Computed values

| Formula | Functional | Interface separation energy [J m-2] | Shortest film–substrate distance [Å] | Contact potential difference Φ(CoSi) − Φ(TiC) [eV] |
|---|---|---|---|---|
| cubic CoSi (100)/cubic TiC (100) interface | r²SCAN+rVV10 | 3.55 | 1.94 | -0.0309 |